First-principles data

Compound  Space group  Method  Result
PtRh$_9$V$_2$  P4/mmm, #123  r²SCAN  elastic modulus c$_{11}$ 420 GPa; elastic modulus c$_{12}$ 213 GPa; elastic modulus c$_{13}$ 198 GPa; elastic modulus c$_{33}$ 431 GPa; elastic modulus c$_{44}$ 181 GPa; elastic modulus c$_{66}$ 209 GPa
InIr$_4$Sn$_6$  I$\bar{4}$2m, #121  r²SCAN  L* 71; redness (a*) -1; CIELAB b* -4; chroma in the CIE L*a*b* colour space 4
K2Mn3V2O8(OH)2  C2/m  r2SCAN+U  G-modulus 28.5 GPa; E 74.8 GPa; lateral contraction ratio ν 0.31; theoretical density 3.48 g cm⁻³; incompressibility K 64.8 GPa; universal anisotropy index (5G_V/G$_R$ + K$_V$/K$_R$ − 6) 0.69
Ga4SiO8  C2/m  HSE06  calculated band gap 4.60 eV